Computed values

According to SCAN, TiRuBi2O6 in C2/m, No. 12 has a density of states within about 0.2 eV of the Fermi level of 0.292 states/eV per atom.